Computed values

α-aluminum oxide, Cu interstitial defect complexed with Ca incorporated on the Al sublattice, charge +2, spin 1, about C1 symmetry, nucleus: Cu with 6 O at 1.87 to 1.92 Å and 1 Al at 2.27 Å, part of the defect and with the most spin
functional: HSE06 hybrid DFT
remark: transition-metal guests' couplings missed their lab check; much of the isotropic part may be the PAW potential's error; the orbital term is left out, and may be large
⁶³Cu principal hyperfine coupling constant (smallest in magnitude): -281 MHz
intermediate-magnitude principal value of the ⁶³Cu hyperfine tensor: -286 MHz
⁶³Cu principal hyperfine coupling constant (largest in magnitude): -311 MHz
core-electron part A_1c of the ⁶³Cu contact hyperfine coupling: -146 MHz